Simulation summary

formula & symmetry & system & method & result \\
\hline
gray arsenic & - & +2.4% (0001) biaxial strain & DFT-LDA & E$_{strained}$ − E$_{unstrained}$ 12.34 meV atom⁻¹; mean biaxial stress (tension positive) 3.999 GPa \\
FeCo$_2$Rh & I$\bar{4}$m2 & in the unit cell of FeIr$_2$Rh & DFT (PBEsol) & orbital contribution to the magnetic moment of the most magnetic element 0.069 μB \\